{"formula": "Pb5Zr3Ti2O15", "sg": "R3m", "xc": "MACE-MPA-0 (machine-learned potential)", "cell volume per atom [Å^3/atom]": 14}